Computed values

formula & space group & case & method & remark & result & experiment \\
\hline
(001)-oriented BaZnCl$_4$ surface & No. 60 & 3.4 Å film & HSE06 & - & computed E$_g$^dir 5.854 eV & - \\
(001)-oriented PbBrI surface & No. 62 & 10.6 Å film & HSEsol & - & computed VBM–CBM gap 2.97 eV & - \\
Zr$_2$Pd$_3$NiAl$_2$ & No. 156 & - & PBEsol & - & volume per atom 16.2 Å³ per atom & - \\
ordered Ni$_5$Si$_{0.5}$Ge$_{0.5}$ & No. 2 & - & r2SCAN-L & doubtful: it includes the strain energy of another functional's geometry & enthalpy of formation -0.17 eV atom⁻¹ & - \\
CrMn2AuN & P2 & Ag substituting for Au, 1 in 6 & PBEsol & - & cell parameter a 3.890 Å; b lattice parameter 3.855 Å; unit cell dimension c 3.909 Å; average bond length at the dopant site (12 nearest neighbors) 2.755 Å; volumetric strain based on volume per atom 0.006 % & - \\
(100)-oriented Cu$_2$CdSiS$_4$ surface & No. 121 & 8.1 Å film & HSE06 & - & computed E$_g$^dir 1.455 eV & bulk Cu2CdSiS4 (orthorhombic, Pmn21): band gap 2.45 eV \\
Sr$_2$NiCuSb$_2$ & No. 187 & - & r2SCAN & - & cell parameter a 4.406 Å; unit cell dimension c 9.191 Å & - \\
silver aluminum telluride (AgAlTe$_2$) & No. 122 & W substituting for Al, 1 in 8 & TM & - & M$_{tot}$ per cell 1 μB; largest local spin magnetic moment μ$_{spin}$ 0.664 μB & - \\
(110)-oriented Sc$_3$Ni$_2$Ga surface & No. 123 & 9.0 Å film & PBEsol & - & computed VBM–CBM gap 0.00 eV & - \\
(110)-oriented MoReS$_2$Te$_2$ surface & No. 44 & 15.0 Å film & vdW-DF-cx & doubtful: it includes the strain energy of another functional's geometry & surface energy per unit area 0.74 J/m2 & - \\
Li$_2$RuBr$_6$ & No. 162 & free-standing 2D crystal, 1 layer & r2SCAN+D3(BJ)-ATM & doubtful: the run may have ended in a false, metastable or unconverged electronic or spin state & D(E) averaged from about 0.2 eV below to about 0.2 eV above E$_F$ 0.497 states/eV per atom & - \\
PtSn$_2$Nb$_2$S$_{10}$ & No. 8 & - & PET-MAD-S 1.6+D3(BJ) (machine-learned potential) & - & K$_0$ 33 GPa & - \\